{"formula": "2Ga+1Al-backed N dangling-bond trap near Si3N4 on polar-face Al0.25Ga0.75N", "case": "1.0 Å into the Al0.25Ga0.75N from interface 2, the N face, (000-1), of Al0.25Ga0.75N against Si3N4, total charge 0, reaction: N-H + H′2 → N-H′ + HH′", "xc": "HSE06", "remark": "one path at one site in one model; an end point may not be fully relaxed; the path dips below its end; not checked against measurements", "reaction energy [eV]": 0.00}